Relaxed structures from a DFT study of these cases:
- interstitial N in Pt2Al3 (P-3m1)
- interstitial N next to a vacancy of Al in Pt2Al3 (P-3m1)
- N at a vacancy of Pt near Pt on Al's site in Pt2Al3 (P-3m1)
- off-center N on Pt's site in Pt2Al3 (P-3m1)

They can include metastable forms and reference structures, such as a clean host or a free molecule. Learned potentials proposed many of the starting structures, and made any amorphous part.

A periodic cell (Al108NPt72), relaxed in r2SCAN:
181
Lattice="12.6334 7.2939 -5.194 0 -14.5878 -5.194 -12.6334 7.2939 -5.194" pbc="T T T"
Al -0.03 -2.471 -13.764
Al -4.224 -2.439 -13.753
Al 4.191 -2.413 -13.752
Al -2.154 1.21 -13.764
Al 2.014 1.163 -13.817
Al 0.006 4.836 -13.752
Al 1.957 -1.187 -12.272
N 0.989 0.571 -12.338
Al -0.049 2.289 -12.272
Al -2.137 -1.234 -12.226
Pt 6.304 -6.065 -11.251
Pt -4.231 -2.443 -11.258
Pt 4.184 -2.398 -11.27
Pt 8.409 -2.427 -11.255
Pt 0.015 4.822 -11.27
Pt -2.101 8.492 -11.251
Pt 2.103 8.495 -11.255
Pt -6.329 -6.082 -11.243
Pt 2.104 -6.075 -11.25
Pt -0.026 -2.477 -11.245
Pt -8.431 -2.44 -11.243
Pt -2.158 1.216 -11.245
Pt -4.209 4.86 -11.25
Pt 2.374 1.371 -10.983
Al 0.051 0.029 -10.66
Al -0.003 -7.293 -10.382
Al 4.207 -7.282 -10.386
Al -6.34 -3.661 -10.376
Al -2.121 -3.655 -10.382
Al 2.095 -3.641 -10.384
Al 6.29 -3.628 -10.401
Al -4.226 -0.01 -10.382
Al -6.317 3.644 -10.382
Al -2.106 3.634 -10.384
Al -4.203 7.285 -10.386
Al 0.003 7.261 -10.401
Al 4.279 -0.008 -10.322
Al 2.132 3.71 -10.322
Al 6.339 3.66 -10.346
Pt 2.105 -8.506 -9.521
Pt 6.312 -8.504 -9.52
Pt -8.466 -4.888 -9.49
Pt -4.219 -4.863 -9.524
Pt -0.009 -4.871 -9.52
Pt 4.198 -4.852 -9.524
Pt 8.402 -4.859 -9.532
Pt -6.321 -1.222 -9.524
Pt -2.099 -1.212 -9.539
Pt 2.094 -1.222 -9.534
Pt 6.336 -1.212 -9.512
Pt -4.222 2.428 -9.52
Pt -0.011 2.425 -9.534
Pt -6.314 6.076 -9.521
Pt -2.103 6.062 -9.524
Pt 2.118 6.093 -9.512
Pt -4.209 9.719 -9.52
Pt -0.007 9.706 -9.532
Pt 4.3 2.482 -9.445
Al -4.219 -9.722 -8.556
Al -0.003 -9.718 -8.562
Al -2.107 -6.081 -8.556
Al 2.094 -6.077 -8.554
Al 6.305 -6.074 -8.557
Al -4.2 -2.425 -8.564
Al 0.002 -2.412 -8.567
Al 4.213 -2.43 -8.56
Al 8.428 -2.438 -8.552
Al -10.529 1.207 -8.556
Al -6.32 1.216 -8.556
Al -2.088 1.208 -8.567
Al 10.536 1.203 -8.552
Al -8.418 4.857 -8.562
Al -4.216 4.852 -8.554
Al 0.002 4.863 -8.56
Al 8.428 4.866 -8.553
Al -2.108 8.498 -8.557
Al 2.103 8.518 -8.552
Al 6.31 8.523 -8.552
Al 4.207 -9.727 -8.545
Al -6.317 -6.083 -8.55
Al -8.426 -2.429 -8.55
Al 2.08 1.201 -8.501
Al 6.348 1.242 -8.531
Al 4.25 4.877 -8.531
Al -6.321 8.507 -8.545
Al -6.325 -8.503 -7.027
Al -2.112 -8.504 -7.03
Al 2.098 -8.507 -7.027
Al 6.308 -8.511 -7.025
Al -4.204 -4.852 -7.028
Al 0 -4.86 -7.031
Al 4.206 -4.86 -7.028
Al 8.401 -4.862 -7.03
Al -8.352 -4.822 -7.009
Al -10.526 -1.226 -7.027
Al -6.304 -1.215 -7.028
Al -2.099 -1.212 -7.04
Al 2.108 -1.221 -7.028
Al 6.32 -1.215 -7.021
Al 10.542 -1.235 -7.028
Al -8.421 2.423 -7.03
Al -4.209 2.43 -7.031
Al -0.004 2.436 -7.028
Al 4.235 2.445 -6.992
Al 8.437 2.43 -7.019
Al -6.318 6.07 -7.027
Al -2.106 6.072 -7.028
Al 2.108 6.081 -7.021
Al 6.323 6.092 -7.019
Al -4.217 9.718 -7.025
Al -0.01 9.707 -7.03
Al 4.202 9.747 -7.028
Pt -0.008 -9.71 -6.073
Pt -6.281 -6.072 -6.052
Pt -2.103 -6.075 -6.058
Pt 2.106 -6.079 -6.058
Pt 6.303 -6.082 -6.061
Pt -8.399 -2.403 -6.052
Pt -4.203 -2.427 -6.063
Pt 0.003 -2.431 -6.064
Pt 4.215 -2.432 -6.06
Pt -6.313 1.216 -6.058
Pt -2.103 1.218 -6.064
Pt -8.413 4.849 -6.073
Pt -4.211 4.864 -6.058
Pt 0.002 4.866 -6.06
Pt 8.422 4.862 -6.055
Pt -2.116 8.5 -6.061
Pt 2.11 1.218 -6.043
Pt 6.332 1.209 -6.036
Pt 4.213 4.88 -6.036
Al -2.131 -10.933 -5.215
Al 2.089 -10.943 -5.195
Al -4.196 -7.294 -5.189
Al 0 -7.296 -5.2
Al 4.206 -7.299 -5.192
Al -2.095 -3.643 -5.2
Al 2.105 -3.648 -5.192
Al -8.415 0.013 -5.189
Al -4.202 0.007 -5.2
Al 0.001 0.001 -5.194
Al 4.216 0 -5.193
Al -10.533 3.621 -5.215
Al -6.319 3.648 -5.2
Al -2.107 3.647 -5.192
Al 6.319 3.648 -5.188
Al 10.524 3.636 -5.202
Al 2.108 3.651 -5.193
Al -8.433 7.281 -5.195
Al -4.218 7.292 -5.192
Al 8.411 7.296 -5.202
Pt -0.043 -12.123 -4.386
Pt -10.521 6.024 -4.386
Pt -2.102 -8.516 -4.331
Pt 2.101 -8.517 -4.332
Pt -4.182 -4.858 -4.323
Pt 0.002 -4.867 -4.333
Pt 4.207 -4.866 -4.333
Pt -6.298 -1.193 -4.323
Pt -2.103 -1.214 -4.338
Pt 2.106 -1.218 -4.337
Pt -8.426 2.438 -4.331
Pt -4.214 2.436 -4.333
Pt -0.002 2.433 -4.337
Pt 4.214 2.433 -4.319
Pt -6.325 6.078 -4.332
Pt -2.111 6.077 -4.333
Pt 10.522 6.075 -4.333
Al -0.002 -2.437 -3.37
Al -2.112 1.217 -3.37
Al 2.105 1.215 -3.366
Al 2.107 -1.228 -1.85
Al -0.011 2.439 -1.85
Al -0.002 -4.874 -1.837
Al -2.111 -1.219 -1.84
Al -4.222 2.436 -1.837
Al 4.204 2.427 -1.82
Pt -0.011 -2.444 -0.877
Pt -2.122 1.213 -0.877
Pt 2.089 1.206 -0.876
Al -0.021 -0.012 -0.046

A periodic cell (Al108NPt72), relaxed in r2SCAN:
181
Lattice="12.6334 7.2939 -5.194 0 -14.5878 -5.194 -12.6334 7.2939 -5.194" pbc="T T T"
Pt -2.099 -1.217 -14.71
Pt 2.103 -1.215 -14.714
Pt -0.004 2.425 -14.712
Al -0.004 4.857 -13.752
Al -4.218 -2.419 -13.744
Al 0.005 -2.445 -13.744
Al 4.206 -2.438 -13.748
Al -2.104 1.216 -13.744
Al 2.105 1.215 -13.748
Al -2.105 -1.22 -12.215
Al 2.109 -1.223 -12.218
Al -0.006 2.434 -12.217
Pt -2.112 -6.073 -11.25
Pt 0.007 -2.434 -11.253
Pt -0.014 4.861 -11.259
Pt 4.204 4.86 -11.254
Pt -10.526 -6.075 -11.246
Pt -6.317 -6.078 -11.249
Pt 10.532 -6.08 -11.25
Pt -4.216 -2.428 -11.249
Pt 4.207 -2.444 -11.25
Pt 8.418 -2.448 -11.249
Pt -6.317 1.214 -11.245
Pt -2.102 1.215 -11.249
Pt 2.11 1.219 -11.247
Pt -2.095 8.5 -11.25
Pt -0.001 12.165 -11.246
Al -8.424 -7.296 -10.382
Al 8.434 -7.293 -10.352
Al 2.107 -3.678 -10.409
Al 6.313 -3.669 -10.404
Al -6.32 -3.645 -10.39
Al -2.104 -3.643 -10.4
Al -4.212 0.002 -10.385
Al 0 -0.002 -10.368
Al 4.21 -0.016 -10.397
Al -2.11 3.646 -10.383
Al 2.095 3.646 -10.409
Al -0.015 7.298 -10.396
Al 4.195 7.292 -10.38
Al -2.099 10.938 -10.379
Al 4.193 -7.333 -10.207
Pt 2.066 6.11 -9.576
Pt -2.131 -8.511 -9.515
Pt 2.052 -8.464 -9.483
Pt -8.423 -4.861 -9.527
Pt -4.208 -4.859 -9.527
Pt -0.001 -4.863 -9.526
Pt 4.211 -4.865 -9.516
Pt 8.426 -4.867 -9.518
Pt -6.321 -1.215 -9.521
Pt -2.108 -1.218 -9.525
Pt 2.104 -1.217 -9.526
Pt 6.314 -1.247 -9.533
Pt -8.415 2.441 -9.517
Pt -4.22 2.433 -9.517
Pt 0.008 2.432 -9.519
Pt 4.238 2.409 -9.535
Pt -2.12 6.085 -9.526
Pt -0.003 9.721 -9.52
Pt 6.262 6.041 -9.443
Al -4.217 -9.736 -8.553
Al 4.174 -9.738 -8.62
Al -6.315 -6.082 -8.566
Al -2.106 -6.087 -8.559
Al -8.425 -2.43 -8.567
Al -4.216 -2.427 -8.559
Al 0.007 -2.43 -8.559
Al 8.421 -2.436 -8.552
Al 6.304 1.104 -8.587
Al -10.524 1.224 -8.558
Al -2.106 1.221 -8.556
Al 10.549 1.204 -8.563
Al 4.062 4.847 -8.569
Al -8.43 4.875 -8.556
Al -4.216 4.867 -8.558
Al -0.032 4.867 -8.556
Al -6.322 8.515 -8.556
Al -2.115 8.514 -8.552
Al 2.107 8.486 -8.556
Al 6.303 8.519 -8.552
Al 0 -9.728 -8.549
Al 6.332 -6.062 -8.542
Al 2.088 -6.041 -8.541
Al 4.199 -2.435 -8.549
Al -6.32 1.21 -8.547
Al 2.127 1.214 -8.544
Pt 6.348 3.613 -7.843
Al -6.32 -8.529 -7.033
Al -2.112 -8.516 -7.025
Al 2.113 -8.511 -7.011
Al 6.3 -8.517 -7.035
Al -8.429 -4.871 -7.037
Al -4.199 -4.873 -7.04
Al -0.006 -4.851 -7.024
Al 4.211 -4.863 -7.019
Al 8.426 -4.863 -7.017
Al -10.542 -1.204 -7.041
Al -6.327 -1.212 -7.021
Al -2.098 -1.206 -7.033
Al 2.105 -1.191 -7.023
Al 6.315 -1.213 -7.024
Al 10.518 -1.225 -7.03
Al -8.431 2.434 -7.024
Al -4.213 2.425 -7.022
Al 0.001 2.442 -7.018
Al 8.517 2.373 -7.016
Al 4.046 2.698 -6.987
Al 2.074 5.965 -7.043
Al -6.319 6.086 -7.029
Al -2.116 6.078 -7.024
Al 6.43 6.154 -6.973
Al -4.222 9.731 -7.028
Al 0.024 9.706 -7.021
Al 4.195 9.711 -7.027
N 3.261 4.472 -6.932
Pt 4.211 -9.723 -6.077
Pt -6.308 -6.093 -6.071
Pt -2.105 -6.075 -6.065
Pt -4.216 -2.425 -6.054
Pt -0.001 -2.42 -6.064
Pt 4.214 -2.425 -6.05
Pt 8.414 -2.429 -6.054
Pt -10.535 1.233 -6.068
Pt -2.114 1.211 -6.062
Pt 6.316 1.258 -6.089
Pt 8.425 4.842 -6.07
Pt -8.419 4.862 -6.062
Pt -4.226 4.854 -6.064
Pt 2.141 8.437 -6.073
Pt 6.284 8.496 -6.054
Pt -0.005 -9.724 -6.049
Pt 2.103 -6.067 -6.047
Pt -6.325 1.188 -6.041
Pt 2.111 1.257 -6.041
Pt -0.031 4.867 -6.033
Al -6.31 -3.658 -5.351
Al 2.294 3.827 -5.387
Al -2.105 -10.944 -5.202
Al 2.104 -10.939 -5.191
Al -4.208 -7.309 -5.201
Al 0 -7.292 -5.188
Al 4.209 -7.29 -5.196
Al -2.092 -3.642 -5.201
Al 2.106 -3.636 -5.199
Al 6.315 -3.643 -5.205
Al -4.227 -0.01 -5.174
Al 0.016 0.026 -5.204
Al 4.21 0.014 -5.234
Al 8.403 0.018 -5.201
Al -6.32 3.642 -5.181
Al -2.114 3.641 -5.187
Al -10.531 3.65 -5.193
Al -4.217 7.291 -5.196
Al -0.022 7.298 -5.208
Al 6.222 3.695 -5.11
Pt 6.305 6.084 -4.354
Pt -2.107 -8.51 -4.334
Pt 2.105 -8.507 -4.332
Pt -4.193 -4.872 -4.347
Pt 0.002 -4.857 -4.332
Pt -2.081 -1.195 -4.339
Pt 2.102 -1.208 -4.331
Pt 6.311 -1.196 -4.336
Pt -8.426 2.428 -4.335
Pt -4.216 2.422 -4.331
Pt 4.201 2.405 -4.327
Pt 0.021 2.456 -4.334
Pt 8.403 2.455 -4.336
Pt -6.32 6.075 -4.331
Al -4.094 -2.405 -3.393
Al 0.008 -2.423 -3.36
Al -2.079 1.24 -3.366
Al 2.098 1.227 -3.359
Al 0.003 -4.849 -1.834
Al -2.099 -1.204 -1.828
Al 2.111 -1.208 -1.832
Al -4.222 2.411 -1.828
Al 0.009 2.44 -1.835
Al 4.212 2.445 -1.831
Al 0.005 0.004 -0.013

A periodic cell (Al107NPt72), relaxed in r2SCAN:
180
Lattice="12.6334 7.2939 -5.194 0 -14.5878 -5.194 -12.6334 7.2939 -5.194" pbc="T T T"
Al -4.196 -2.418 -13.759
Al 0 -2.364 -13.791
Al 4.179 -2.413 -13.761
Al 2.047 1.182 -13.791
Al -0.005 4.843 -13.759
Al -2.068 1.194 -13.691
Al -2.096 -1.214 -12.223
Al 2.095 -1.21 -12.238
Al 0.003 2.422 -12.223
Pt -10.443 -6.077 -11.251
Pt -2.107 -6.079 -11.251
Pt 2.104 -6.075 -11.25
Pt -4.212 -2.428 -11.259
Pt -0.002 -2.429 -11.265
Pt 4.205 -2.428 -11.254
Pt 2.102 1.217 -11.265
Pt 6.313 1.216 -11.25
Pt -0.003 4.861 -11.259
Pt 4.211 4.864 -11.251
Pt 0.041 12.082 -11.251
Pt 6.289 -6.074 -11.246
Pt 8.405 -2.409 -11.246
Pt -6.337 1.208 -11.226
Pt -2.113 1.22 -11.229
Pt -4.215 4.884 -11.226
Pt 10.283 -5.937 -10.946
Al -8.409 -7.306 -10.373
Al 4.198 -7.295 -10.385
Al -6.315 -3.648 -10.388
Al -2.105 -3.648 -10.388
Al 2.096 -3.642 -10.396
Al -4.219 0.001 -10.388
Al 0 0 -10.381
Al 4.202 0.006 -10.396
Al 8.417 0.012 -10.385
Al 2.107 3.647 -10.388
Al -6.325 3.652 -10.375
Al -2.11 3.654 -10.388
Al 0.002 7.293 -10.388
Al 2.123 10.936 -10.373
Al 8.365 -7.296 -10.302
Al 6.293 -3.633 -10.342
Al 10.501 -3.596 -10.302
Pt 6.299 -8.502 -9.509
Pt -8.396 -4.86 -9.512
Pt -4.207 -4.865 -9.528
Pt -0.002 -4.868 -9.53
Pt 4.182 -4.859 -9.515
Pt -10.534 -1.245 -9.523
Pt -6.322 -1.218 -9.52
Pt -2.107 -1.221 -9.533
Pt 2.104 -1.215 -9.533
Pt 6.299 -1.192 -9.515
Pt 10.512 -1.204 -9.509
Pt -8.43 2.425 -9.518
Pt -4.223 2.438 -9.514
Pt 0.004 2.436 -9.533
Pt 4.215 2.435 -9.53
Pt -6.315 6.088 -9.518
Pt -2.106 6.083 -9.52
Pt 2.11 6.076 -9.528
Pt -4.189 9.746 -9.523
Pt 0.011 9.701 -9.512
Pt 8.323 -4.805 -9.431
Al 4.208 -9.732 -8.552
Al -6.315 -6.076 -8.553
Al -2.105 -6.09 -8.558
Al 2.098 -6.096 -8.552
Al -8.42 -2.447 -8.553
Al -4.216 -2.438 -8.564
Al 0.003 -2.438 -8.569
Al 4.206 -2.428 -8.552
Al -10.528 1.196 -8.558
Al -2.107 1.217 -8.573
Al 2.113 1.216 -8.569
Al 6.329 1.231 -8.552
Al 10.532 1.222 -8.552
Al 0.003 4.87 -8.564
Al 4.221 4.868 -8.558
Al -6.299 8.52 -8.558
Al -2.091 8.515 -8.553
Al 2.105 8.507 -8.553
Al -0.007 -9.796 -8.546
Al -4.208 -9.717 -8.549
Al 6.281 -6.052 -8.526
Al 8.382 -2.414 -8.526
Al -6.32 1.215 -8.543
Al -8.437 4.871 -8.549
Al -4.212 4.866 -8.543
Al 8.48 4.904 -8.546
Al 6.311 8.503 -8.549
Al -6.327 -8.512 -7.027
Al -2.101 -8.526 -7.03
Al 2.083 -8.535 -7.03
Al 6.31 -8.511 -7.02
Al -8.437 -4.872 -7.035
Al -4.213 -4.873 -7.031
Al 0.002 -4.876 -7.034
Al 4.194 -4.864 -7.016
Al 8.399 -4.849 -6.987
Al -10.529 -1.222 -7.029
Al -6.318 -1.223 -7.027
Al -2.107 -1.234 -7.048
Al 2.112 -1.219 -7.035
Al 6.31 -1.2 -7.016
Al 10.526 -1.209 -7.02
Al -8.422 2.432 -7.025
Al -4.206 2.428 -7.018
Al 0.015 2.442 -7.048
Al 4.224 2.436 -7.034
Al 8.433 2.464 -7.03
Al -6.317 6.078 -7.025
Al -2.1 6.083 -7.027
Al 2.113 6.085 -7.031
Al 6.333 6.083 -7.03
Al -4.206 9.729 -7.029
Al 0.001 9.742 -7.035
Al 4.209 9.735 -7.027
Pt -0.02 -9.755 -6.077
Pt 4.204 -9.735 -6.058
Pt -2.102 -6.096 -6.064
Pt 2.098 -6.1 -6.058
Pt -4.224 -2.448 -6.076
Pt 0.014 -2.447 -6.077
Pt 4.211 -2.431 -6.053
Pt -10.521 1.207 -6.064
Pt -2.088 1.206 -6.095
Pt 2.127 1.211 -6.077
Pt 6.331 1.233 -6.058
Pt 10.533 1.227 -6.058
Pt -8.403 4.851 -6.068
Pt 0.008 4.882 -6.076
Pt 4.229 4.868 -6.064
Pt 8.438 4.895 -6.077
Pt -6.306 8.508 -6.064
Pt -6.302 1.219 -6.046
Pt -4.206 4.848 -6.046
Al 2.097 -10.972 -5.214
Al -0.005 -7.338 -5.213
Al 4.197 -7.308 -5.191
Al -2.098 -3.676 -5.216
Al 2.108 -3.658 -5.201
Al -6.313 -3.646 -5.194
Al -8.416 0.002 -5.194
Al -4.199 -0.016 -5.206
Al 0.022 -0.013 -5.238
Al 4.222 0.003 -5.201
Al 8.427 0.02 -5.191
Al -6.312 3.644 -5.187
Al -2.086 3.645 -5.206
Al 2.135 3.655 -5.216
Al 6.352 3.673 -5.213
Al 10.55 3.67 -5.214
Al -4.21 7.288 -5.194
Al 0.001 7.29 -5.194
Pt -2.101 -1.283 -4.398
Pt 0.061 2.461 -4.398
Pt 0.005 -12.138 -4.33
Pt -4.203 -4.853 -4.331
Pt 0.007 -4.888 -4.342
Pt -6.307 -1.215 -4.335
Pt 2.109 -1.218 -4.332
Pt -8.419 2.43 -4.328
Pt -4.185 2.416 -4.291
Pt 4.237 2.438 -4.342
Pt -10.527 6.078 -4.343
Pt -6.314 6.076 -4.328
Pt -2.101 6.069 -4.335
Pt 2.102 6.067 -4.331
Pt 10.514 6.064 -4.33
Al -2.089 1.206 -3.531
Al 0.03 -2.476 -3.378
Al 2.159 1.212 -3.378
N -1.145 0.661 -2.05
Al 0.012 -4.868 -1.834
Al 2.039 -1.177 -1.806
Al -1.798 -1.093 -1.845
Al 0.048 2.103 -1.845
Al 4.222 2.424 -1.834
Al -4.288 2.475 -1.794

A periodic cell (Al107NPt72), relaxed in r2SCAN:
180
Lattice="12.6334 7.2939 -5.194 0 -14.5878 -5.194 -12.6334 7.2939 -5.194" pbc="T T T"
Pt -2.098 -1.187 -14.704
Al -4.211 -2.428 -13.75
Al 0.002 -2.412 -13.742
Al 4.219 -2.426 -13.747
Al 2.114 1.211 -13.714
Al -2.069 1.357 -13.671
Al -0.104 4.761 -13.671
N -1.279 3.17 -13.6
Al -2.123 -1.211 -12.222
Al 2.11 -1.213 -12.226
Al -1.676 3.399 -11.719
Pt -4.224 -2.443 -11.253
Pt -4.061 4.776 -11.274
Pt -2.104 -6.075 -11.249
Pt 2.095 -6.07 -11.25
Pt 10.509 -6.064 -11.225
Pt -0.009 -2.409 -11.247
Pt 4.21 -2.431 -11.248
Pt 8.429 -2.435 -11.233
Pt -2.238 1.099 -11.173
Pt 2.184 1.17 -11.246
Pt 6.316 1.216 -11.248
Pt 4.188 4.859 -11.247
Pt 0.035 5.035 -11.173
Al -0.015 0.073 -10.498
Al 2.035 3.623 -10.498
Al 8.413 -7.287 -10.375
Al -6.316 -3.656 -10.39
Al -2.109 -3.644 -10.38
Al 2.094 -3.632 -10.385
Al 6.299 -3.644 -10.386
Al -8.459 -0.021 -10.366
Al 4.206 0.003 -10.373
Al 8.411 0.014 -10.386
Al -6.284 3.645 -10.384
Al 6.298 3.65 -10.385
Al -4.193 7.266 -10.384
Al 4.207 7.295 -10.38
Al -2.106 10.983 -10.366
Al -4.269 -0.028 -10.329
Al -0.005 7.358 -10.329
Al 10.535 -3.651 -10.126
Pt -0.054 2.462 -9.591
Pt -6.312 -8.512 -9.517
Pt -2.101 -8.511 -9.515
Pt 2.102 -8.51 -9.52
Pt -8.398 -4.869 -9.531
Pt -4.216 -4.87 -9.525
Pt -0.002 -4.86 -9.525
Pt 4.189 -4.861 -9.523
Pt 8.338 -4.889 -9.538
Pt -10.549 -1.236 -9.51
Pt -6.346 -1.228 -9.518
Pt -2.114 -1.246 -9.503
Pt 2.083 -1.211 -9.518
Pt 6.309 -1.211 -9.507
Pt -4.238 2.419 -9.495
Pt 4.196 2.448 -9.518
Pt -2.108 6.108 -9.495
Pt 2.127 6.1 -9.503
Pt -0.004 9.756 -9.518
Al 4.204 -9.734 -8.558
Al -6.317 -6.088 -8.553
Al -2.106 -6.078 -8.556
Al 2.095 -6.082 -8.554
Al 6.271 -6.096 -8.561
Al -4.216 -2.437 -8.551
Al -0.01 -2.417 -8.553
Al 4.197 -2.423 -8.554
Al 8.411 -2.425 -8.556
Al -10.53 1.214 -8.556
Al -6.301 1.227 -8.555
Al 6.303 1.223 -8.554
Al -2.105 1.25 -8.566
Al 2.039 1.254 -8.593
Al 10.521 1.264 -8.561
Al -4.154 4.83 -8.578
Al -0.03 4.845 -8.566
Al -8.408 4.855 -8.566
Al 4.194 4.864 -8.553
Al 8.42 4.873 -8.554
Al -6.303 8.501 -8.566
Al -2.108 8.491 -8.555
Al 2.108 8.516 -8.551
Al 6.316 8.51 -8.556
Al -4.207 -9.727 -8.541
Al 0 -9.726 -8.544
Al -8.438 -2.443 -8.548
Al -0.015 2.44 -7.07
Al -6.306 -8.516 -7.014
Al -2.105 -8.521 -7.011
Al 2.098 -8.513 -7.019
Al 6.309 -8.517 -7.029
Al -8.422 -4.868 -7.032
Al -4.216 -4.857 -7.028
Al -0.01 -4.85 -7.03
Al 4.194 -4.862 -7.027
Al 8.325 -4.931 -7.019
Al -10.541 -1.203 -7.028
Al -6.336 -1.219 -7.025
Al -2.11 -1.206 -7.025
Al 2.108 -1.205 -7.035
Al 6.36 -1.241 -7.012
Al 10.538 -1.098 -7.019
Al -8.42 2.426 -7.032
Al -4.207 2.432 -7.02
Al 4.203 2.424 -7.035
Al 8.413 2.446 -7.027
Al -6.285 6.06 -7.044
Al -2.104 6.074 -7.02
Al 2.095 6.077 -7.025
Al 6.301 6.081 -7.03
Al -4.206 9.726 -7.032
Al -0.007 9.743 -7.025
Al 4.203 9.727 -7.028
Pt 4.214 -9.736 -6.068
Pt -2.112 -6.05 -6.073
Pt 2.089 -6.081 -6.058
Pt 6.264 -6.098 -6.058
Pt -4.224 -2.426 -6.056
Pt 0.005 -2.425 -6.053
Pt 4.228 -2.439 -6.062
Pt -10.525 1.233 -6.059
Pt -6.319 1.213 -6.055
Pt -2.099 1.22 -6.056
Pt 2.095 1.222 -6.078
Pt 6.332 1.205 -6.062
Pt 10.519 1.271 -6.058
Pt -8.399 4.854 -6.07
Pt -4.204 4.858 -6.051
Pt -0.001 4.854 -6.056
Pt 4.208 4.855 -6.053
Pt 8.417 4.878 -6.058
Pt -6.298 8.493 -6.07
Pt 6.289 8.501 -6.073
Pt -0.022 -9.716 -6.031
Al 2.145 -10.933 -5.221
Al -0.01 -7.289 -5.181
Al -2.109 -3.636 -5.207
Al 2.114 -3.648 -5.199
Al -4.211 0.003 -5.2
Al 0.003 0.003 -5.197
Al 4.218 -0.004 -5.215
Al -6.306 3.643 -5.19
Al -2.103 3.645 -5.185
Al 2.104 3.643 -5.197
Al 6.322 3.64 -5.199
Al -10.519 3.651 -5.196
Al -8.415 7.29 -5.218
Al -4.203 7.287 -5.19
Al -0.003 7.292 -5.2
Al 4.2 7.292 -5.207
Pt 0.207 -12.276 -4.503
Pt 6.342 -1.23 -4.355
Pt -2.125 -8.424 -4.344
Pt 0.003 -4.851 -4.332
Pt 4.214 -4.869 -4.332
Pt -4.223 -4.845 -4.329
Pt -6.319 -1.215 -4.331
Pt -2.107 -1.212 -4.326
Pt 2.117 -1.219 -4.346
Pt -8.418 2.44 -4.331
Pt -4.208 2.428 -4.321
Pt 0.002 2.43 -4.33
Pt 4.22 2.423 -4.346
Pt 8.429 2.432 -4.332
Pt -10.511 6.06 -4.337
Pt 6.308 6.07 -4.332
Al 0.004 -2.42 -3.364
Al 2.115 1.21 -3.377
Al -2.105 1.216 -3.35
Al 0.003 -4.852 -1.835
Al -2.106 -1.207 -1.825
Al 2.138 -1.213 -1.847
Al -4.201 2.437 -1.817
Al 4.225 2.402 -1.847
Al -0.034 2.451 -1.842
Pt 0.011 -2.428 -0.874
Pt 2.146 1.192 -0.902
Al 0.013 -0.038 -0.027
